{"formula": "extra H atom at an interstitial site near the amorphous HfO2/amorphous InGaZnO4 interface", "case": "1.9 Å into the amorphous InGaZnO4 from interface 1, bonded to 1 O at charge +1, bonded to 1 O at charge -1", "xc": "DFT-HSE06", "remark": "one site in one model; one charge is only metastable; the glass itself may hold the carrier; the H stays a proton, with its electrons on the stack's own atoms; its depth differs with its charge; this method missed its lab check", "(+1/-1) charge transition level above the VBM of amorphous InGaZnO4 [eV]": 3.37, "trap level (+1/-1) below EC of a-InGaZnO4 [eV]": -0.75, "(+1/-1) charge transition level above the VBM of amorphous HfO2 [eV]": 3.12, "trap level (+1/-1) below EC of a-HfO2 [eV]": 2.44}
{"formula": "extra O atom at an interstitial site near the amorphous Al2O3/amorphous InGaZnO4 interface", "case": "0.8 Å into the amorphous InGaZnO4 from interface 1, bonded to 1 O at charge +2, bonded to 1 Al + 1 Ga + 1 Zn at charge -2", "xc": "HISS", "remark": "one site in one model; a metastable level in HSE06; the glass itself may hold the carrier; includes a wider rearrangement of the stack; the defect moves or rebonds away from this site; not converged with the cell's size; the same calculation in HSE06 missed its lab check", "(0/-1) charge transition level above the VBM of amorphous InGaZnO4 [eV]": 2.70, "(-1/-2) charge transition level above the VBM of amorphous InGaZnO4 [eV]": 0.99}
{"formula": "an O vacancy with added H near the interface of amorphous SiO2 on amorphous InGaZnO4", "case": "1.3 Å into the amorphous InGaZnO4 from interface 1", "xc": "HISS", "remark": "one site in one model; one charge is only metastable; the glass itself may hold the carrier; the passivant doesn't stay bonded at the defect; includes a wider rearrangement of the stack; the same calculation in HSE06 missed its lab check", "(+3/+2) charge transition level above the VBM of amorphous InGaZnO4 [eV]": 3.91}